Q: What does HISS+SOC give for a (100)-oriented surface of BaMgAuGa$_{2}$ (Imm2, no. 44) (4.5 Å thick film)?
A: The work function is 2.54 eV.

Q: What does MS0 give for a (100) film of CaIrP (about 8 Å thick (on the ordered crystal's own axes))?
A: The work function is 3.27 eV.

Q: What does GGA-PBEsol give for a (100)-oriented surface of Rh$_{4}$Ni$_{3}$Ge (I4/mmm, no. 139) (9.5 Å thick film)?
A: The work function is 5.08 eV.

Task: estimate the r²SCAN result for a (100)-oriented surface of Au$_{3}$Ag$_{4}$ (C2/m, no. 12) (12.3 Å thick film).
Answer: work function 4.78 eV

Task: estimate the BLYP result for a film with its surfaces parallel to the (010) planes of Ru$_{2}$CuAl$_{3}$ (film thickness ~12 Å, {110}-oriented with respect to the parent cubic axes).
Answer: work function 4.35 eV

Task: estimate the GGA-PBEsol result for a (010)-oriented surface of Ni$_{7}$In$_{3}$ (C2/m, no. 12) (7.6 Å thick film).
Answer: work function 4.56 eV

Q: What does GGA-PBEsol give for a film with its surfaces parallel to the (11-20) planes of KIrF$_{6}$ (potassium hexafluoroiridate(V)) (thickness ≈ 8 Å, indices referred to the ordered cell, Cl substituted for the outermost F)?
A: The work function is 6.68 eV.

Task: estimate the HSE result for a vanadium-for-W substitution (next to 2 Se and 4 Te) in a sheet of ordered WSe$_{0.5}$Te$_{1.5}$ (1 of 12 replaced) (remark: doubtful).
Answer: work function 5.02 eV

Q: What does DFT-LDA give for a (10-10)-oriented surface of Cu$_{2}$Si (P-62m, no. 189) (4.0 Å thick film)?
A: The work function is 4.95 eV.

Q: What does BEEF-vdW give for a (11-20)-oriented surface of Ti$_{2}$N (dititanium nitride) (P-31m, no. 162) (10.2 Å thick film)?
A: The work function is 3.39 eV.

Task: estimate the v2-sregTM result for a (110) film of RuPtP (about 8 Å thick, with Ni for the outermost Pt).
Answer: work function 4.70 eV

Task: estimate the HSE result for a (010)-oriented surface of ordered Zr$_{0.4}$Ti$_{0.6}$N (Immm, no. 71) (6.6 Å thick film).
Answer: work function 2.41 eV